DFT results

Q: What does SevenNet-l3i5 (machine-learned potential) give for Pb₂ZrSnO₆ (Amm2, no. 38)?
A: The lowest optical phonon frequency at Γ (imaginary shown as negative) is -64.68 cm^-1.